Calculated properties

Crystal, System, Method, Remark, Result
clean tantalum (110) surface, "ordered monolayer of the alkyne C8H6 (R-C≡CH → RCC* + ½ H2, R = phenyl), Γ = 5.21 molecules nm⁻², 2/cell", BEEF-vdW on rev-vdW-DF2 geometries, not checked against measurements, monolayer formation energy per molecule from the uncoated substrate and the vapor (negative values favorable) -3.17 eV; work function of the unfunctionalized surface 5.01 eV
"wurtzite ZnO, clean (10-10) surface", "ordered monolayer of the phosphonic acid C6H6F9O3P (R-PO(OH)2 → RPO3H* + H*, R = 1H,1H,2H,2H-perfluorohexyl, H* on a surface anion), Γ = 2.98 molecules nm⁻², 1/cell", optB88-vdW on rev-vdW-DF2 geometries, not checked against measurements, monolayer formation energy per molecule from the uncoated substrate and the vapor (negative values favorable) -4.15 eV